Simulation summary

cubic Al2Pt (space group Fm-3m, cubic), fluorite-type structure, at 4 GPa hydrostatic pressure, shear on (001) along [110] with other stresses relaxed, stress and strain relative to the pressurized state; r²SCAN; strain normal to the plane (at 1.4% shear strain): 0.0 %; strain normal to the plane (at 3.5% shear strain): -0.1 %; strain normal to the plane (at 7% shear strain): -0.5 %
cubic BeSe (space group F-43m, cubic), shear plane (111), shear direction [11-2], remaining stresses zero; r²SCAN; strain normal to the plane (at 1.4% shear strain): 0.0 %; strain normal to the plane (at 3.5% shear strain): 0.0 %; strain normal to the plane (at 7% shear strain): 0.1 %; strain normal to the plane (at 10.5% shear strain): 0.2 %; strain normal to the plane (at 14% shear strain): 0.3 %; strain normal to the plane (at 17.5% shear strain): 0.4 %
trigonal Si3N4 (space group P31c, trigonal), α-Si3N4-type, (0001)[-12-10] shear, other stresses relaxed; r²SCAN (remark: the indices depend on the axes' setting, which may be turned 180° about c from the usual one); strain normal to the plane (at 1.4% shear strain): 0.0 %; strain normal to the plane (at 3.5% shear strain): 0.0 %; strain normal to the plane (at 7% shear strain): -0.1 %; strain normal to the plane (at 10.5% shear strain): -0.3 %; strain normal to the plane (at 14% shear strain): -0.6 %; strain normal to the plane (at 17.5% shear strain): -0.9 %
W (space group Pm-3n), A15 structure, in shear on (011) along [100], other stresses relaxed; r²SCAN; strain normal to the plane (at 21% shear strain): 1.1 %; strain normal to the plane (at 24.5% shear strain): 1.4 %; strain normal to the plane (at 25.8% shear strain): 1.7 %; strain normal to the plane (at 28% shear strain): 2.0 %; strain normal to the plane (at 31.5% shear strain): 2.9 %
orthorhombic Al3Ni (space group Pnma, orthorhombic), cementite-type structure, axes c < a < b, in shear on (110) along [001], other stresses relaxed; r²SCAN (remark: past the peak, where the crystal may have given way); strain normal to the plane (at 13.6% shear strain): -2.0 %
tetragonal TiO2 (space group P4_2/mnm, tetragonal), rutile-type, (001)[010] shear, all other stress components relaxed; r²SCAN (remark: past the first instability in r2SCAN); strain normal to the plane (at 3.5% shear strain): 0.0 %; strain normal to the plane (at 7% shear strain): -0.1 %; strain normal to the plane (at 10.5% shear strain): -0.1 %; strain normal to the plane (at 14% shear strain): -0.3 %; strain normal to the plane (at 17.5% shear strain): -0.5 %; strain normal to the plane (at 21% shear strain): -0.8 %
cubic GaSb (space group F-43m, cubic), shear plane (110), shear direction [1-10], remaining stresses zero; r²SCAN; strain normal to the plane (at 21% shear strain): -2.2 %; strain normal to the plane (at 24.5% shear strain): -3.1 %; strain normal to the plane (at 28% shear strain): -4.1 %; strain normal to the plane (at 31.5% shear strain): -5.4 %; strain normal to the plane (at 35% shear strain): -6.8 %; strain normal to the plane (at 38.5% shear strain): -8.2 %
cubic AlAs (space group F-43m, cubic), under equibiaxial tensile strain in the (111) plane, relaxed along the normal; r²SCAN; strain normal to the plane (at 12% biaxial strain): -4.5 %; strain normal to the plane (at 14% biaxial strain): -5.1 %; strain normal to the plane (at 16% biaxial strain): -5.6 %; strain normal to the plane (at 18% biaxial strain): -6.1 %; strain normal to the plane (at 20% biaxial strain): -6.6 %; strain normal to the plane (at 22% biaxial strain): -7.1 %
IrO2 (space group P42/mnm), rutile-type structure, in shear on (010) along [001], other stresses relaxed; r²SCAN (remark: run without spin, though a magnetic state lies lower at the highest stress); strain normal to the plane (at 42% shear strain): 3.8 %
cubic InAs (space group F-43m, cubic), shear plane (111), shear direction [-1-12], remaining stresses zero; r²SCAN; strain normal to the plane (at 21% shear strain): 1.2 %; strain normal to the plane (at 24.5% shear strain): 1.7 %; strain normal to the plane (at 28% shear strain): 2.1 %; strain normal to the plane (at 31.5% shear strain): 2.4 %; strain normal to the plane (at 35% shear strain): 2.6 %; strain normal to the plane (at 38.5% shear strain): 2.6 %